First-principles data

the reaction Ru(PhEt)(chd)* → Ru(PhEt)* + chd* on Ru(10-15) precovered with 5.9 O per nm², 1.69 nm² cell, PhEt: ethylbenzene, chd: 1,3-cyclohexadiene
functional: optB88-vdW//rev-vdW-DF2
remark: the same calculation in rev-vdW-DF2 missed its lab check on clean surfaces' barriers; the barrier may be far too high, as the path may not begin at the reactant's lowest pose; the layer rearranges into a higher form than its reference, and a lower one may exist; the search may have missed a lower arrangement of the layer; only an estimate, as no saddle converged
energy of the transition state relative to the gas-phase reactant: -2.77 eV
energy of the transition state less that on the clean surface, both relative to the gas: 2.06 eV

the reaction (CH3)3CNH2* → CH3C(CH2)(CH3)NH2* + H* on Mo(110) precovered with 1.7 PhEt per nm², 1.75 nm² cell, PhEt: ethylbenzene
functional: r2SCAN+rVV10//rev-vdW-DF2
remark: the same calculation in rev-vdW-DF2 missed its lab check on clean surfaces' barriers; the layer rearranges into a higher form than its reference, and a lower one may exist; the search may have missed a lower arrangement of the layer; any barrier to entering the layer is left out
energy of the transition state relative to the gas-phase reactant: -0.34 eV